## AuCu I, under biaxial strain of +2% in the (001) plane
revPBE+D3(BJ) results
electronic DOS in a window of about ±0.2 eV centered on the Fermi energy: 0.312 states/eV per atom
average v_F: 11.52 10⁵ m/s

## HfSnS3Se, isolated sheet
LDA results
electronic DOS in a window of about ±0.2 eV centered on the Fermi energy: 0.126 states/eV per atom